PrBr3 (P63/m) was studied in r2SCAN+rVV10, where its bulk/shear modulus ratio equals 1.98, its speed of sound (longitudinal) equals 3.36 km/s, its shear sound velocity equals 1.85 km/s, its Debye velocity equals 2.06 km/s, its Debye temperature equals 197 K and its lower limit of lattice thermal conductivity equals 0.40 W/m·K.

Np-237 Mossbauer data on K5NpO6 (C2/m) was studied in DFT (r2SCAN), where its neptunium isomer shift referenced to NpAl2 equals -80 mm/s, its neptunium nuclear quadrupole coupling e²Qq equals -13.93 mm/s, its electric field gradient (EFG) Vzz at neptunium nuclei equals -7.12 ×10²¹ V/m² and its ηQ(Np) equals 0.88.

Within DFT (r2SCAN), Zr3IrPtAuZn3 (P-6) is found to have a mean Bader atomic volume of zirconium of 13.8 Å^3, a mean Bader atomic volume of iridium of 24.4 Å^3, a mean Bader atomic volume of platinum of 24.7 Å^3, a mean Bader atomic volume of gold of 23.2 Å^3 and a mean Bader atomic volume of zinc of 14.6 Å^3.

Within DFT (r2SCAN), SrAu3Si (I4mm) is found to have a modulus of rigidity (G) of 20.2 GPa, a Young's modulus of 56.3 GPa, a transverse contraction ratio of 0.40, a ρ of 11 g/cm^3, a bulk modulus of elasticity of 90.5 GPa and a universal elastic anisotropy (AU) of 0.99.

Zr2Cr3Si4 (P21/c) was studied in DFT (r2SCAN), where its mean Bader atomic volume of zirconium equals 13.7 Å^3, its mean Bader atomic volume of chromium equals 11.4 Å^3 and its mean Bader atomic volume of silicon equals 17.2 Å^3.

ordered LaNi2As1.5P0.5 (P-4m2) was studied in DFT (r2SCAN), where its formation energy equals -0.96 eV per atom.

Pd6Cu5Si (Cmmm) was studied in DFT (r2SCAN), where its mean Bader atomic volume of palladium equals 15.5 Å^3, its mean Bader atomic volume of copper equals 10.9 Å^3 and its mean Bader atomic volume of silicon equals 10.4 Å^3.

Within DFT (r2SCAN), Hf2Fe3Si (P63/mmc) is found to have a Hf 5d PDOS per atom integrated over occupied states of 3.2, an occupied Hf 5d band center relative to the Fermi level of -2.53 eV, a Fe 3d PDOS per atom integrated over occupied states of 6.8, an occupied Fe 3d band center relative to the Fermi level of -2.45 eV, a Si 3p PDOS per atom integrated over occupied states of 3.2 and an occupied Si 3p band center relative to the Fermi level of -3.99 eV.

Y2Co3Ru3B4 (P2/m) was studied in DFT (r2SCAN), where its elastic tensor component C11 equals 362 GPa, its elastic tensor component C12 equals 121 GPa, its elastic tensor component C13 equals 142 GPa, its elastic tensor component C22 equals 378 GPa, its elastic tensor component C23 equals 131 GPa and its elastic tensor component C33 equals 368 GPa.

Within DFT (r2SCAN), CoInSn (Fddd) is found to have a total magnetic moment per atom of 0.00 μB/atom.

La2Mg5Ag3 (Cmc21) was studied in DFT (r2SCAN), where its atomic volume equals 24.1 Å³/atom.

Within r2SCAN+rVV10, Cs2Y2PaSe6 (C2/m) is found to have an electron effective mass m* along a direction tilted 2° from the reciprocal axis a* of 1.5 m₀, an electron effective mass me* along the b direction of 1.7 m₀ and an electron effective mass in a direction tilted 2 degrees from the c axis of 2.0 m₀.